Computed values

SnC (P6₃mc), initial symmetry P63mc, configuration 1 | DFT-r2SCAN | average volume per atom: 16.1 Å^3/atom
PdAg (P3m1) | PET-OMat-S (machine-learned potential) | average volume per atom: 16.4 Å^3/atom